## CH₃CNCH₂(ads) on Al-terminated CuAl₂(001), θ phase
r2SCAN+rVV10//rev-vdW-DF2 results
remark: the same calculation in rev-vdW-DF2 missed its lab check
formation energy relative to CH₄(g), NH₃(g) and H₂(g): 2.93 eV

## gaseous C2F5⁻, singlet, anion of: pentafluoroethyl radical
ωB97X-D3(BJ) results
zero-point energy EZP: 0.609 eV
lowest harmonic vibrational frequency: 97 cm^-1
maximum harmonic vibrational wavenumber: 1269 cm^-1

## gas-phase dissociation AsEt⁺ → As⁺ + C2H5
ωB97M-V//ωB97X-D3(BJ) results
remark: not checked against measurements; an atom's spin-orbit lowering may be too small
dissociation energy D_0: 3.54 eV

## amorphous ZrSiO4, reaction Zr-O + H2O → Zr-OH + H-O of one molecule with one Zr-O bond, at one 2.12 Å bond picked as typical, with the attacked Zr bonded to 7 O, and the leaving O to 3 Zr at angles of 109° and 132° to the bond
PBE0-D3(BJ) on r2SCAN+rVV10 geometries results
remark: barely checked against measurements; a learned potential made the glass; other bonds change too; probably about 0.2 eV too low, to judge by coupled cluster on molecules; the search is unsure in glasses with a metal; includes the molecule's move from another atom, where it may react more easily; the attacked bond doesn't fully break
barrier to reaction from the molecule's energetically most favourable state beside the bond: 2.46 eV

## rutile TiO2 with 1 Dy for Ti and 1 Ta for Ti in 8 formula units, lowest arrangement found, stress-free, space group Cm, the ideal rutile cell's axes a ≤ b
LDA results
remark: not checked against measurements; the cell is polar, so this may be a frozen ferroelectric's response; its symmetry isn't settled; undoped rutile TiO2 comes out much too soft; includes local shifts around the defects
point-charge polarization with formal ionic charges: 3.1 μC/cm2

## wurtzite ZnO (#186), zinc-site vacancy, energetically preferred configuration in each charge state
HSE results
remark: not checked against measurements
formation energy relative to the unstrained crystal at -1.5% hydrostatic volume strain, defect charge 0: 54 meV
formation energy relative to the unstrained crystal at +1.5% hydrostatic volume strain, defect charge 0: -74 meV
change in defect formation energy at -2% biaxial strain in the (001) plane for charge state 0: 28 meV
change in defect formation energy at +2% biaxial strain in the (001) plane for charge state 0: -134 meV
change in defect formation energy at -1% strain under uniaxial stress along [100] for charge state 0, most favorable orientation: 6 meV
change in defect formation energy at +1% strain under uniaxial stress along [100] for charge state 0, most favorable orientation: -20 meV

## the gas-phase dissociative electron attachment e⁻ + TiCl3(SMe) → TiCl2(SMe)⁻ + Cl
ωB97M-V//ωB97X-D3(BJ) results
remark: not checked against measurements; unsure, as CCSD(T) disagrees
thermochemical onset at 0 K: 1.85 eV

## AlNi (#221), zinc incorporated on the aluminum sublattice
r²SCAN results
relaxation volume in a 216-site supercell: -0.3 Å3
minimum interatomic distance between the defect atom and Ni: 2.50 Å
Q_Bader(Zn), defect atom: 0.15 e

## gaseous Ru(SiCl3)Cp(CO)2
ωB97X-D3(BJ) results
dipole moment μ: 6.01 D

## cyclo-CCHCHCHCHCH adsorbed on Ni(111)
rev-vdW-DF2 results
nearest surface Ni distance from adsorbate C: 1.94 Å
largest C-C bond length inside the adsorbate: 1.47 Å

## vanadium–strontium neutral-atom pair in isolation, lowest state found, E(AB) − E(A) − E(B)
scalar-relativistic PBE0 results
remark: not checked against measurements
two-body interaction energy at 1.2 Å separation: 52.16 eV
two-body interaction energy at 1.3 Å separation: 34.27 eV
two-body interaction energy at 1.4 Å separation: 22.60 eV
two-body interaction energy at 1.5 Å separation: 14.94 eV
two-body interaction energy at 1.6 Å separation: 9.826 eV
two-body interaction energy at 1.8 Å separation: 4.188 eV

## amorphous In-Ga-Zn oxide (In:Ga:Zn = 2:1:1), O atom (bonded to 3 In; 3.97 Å from the defect) at an O vacancy holding one H (charge -1; as H on metal; the missing O was bonded to 1 In, 1 Ga and 2 Zn; nearest metals In at 1.8 Å, Zn at 2.0 Å, Zn at 2.3 Å, Ga at 2.7 Å and Ga at 3.5 Å)
r²SCAN results
remark: such values missed their lab check; a learned potential made the glass; it may ionize in a larger cell; metals trap two of the electrons, and in HSE06 such forms are almost never as stable as charge +1
nuclear quadrupole coupling constant C_Q of ¹⁷O: 4.90 MHz
electric-field-gradient (EFG) asymmetry η: 0.49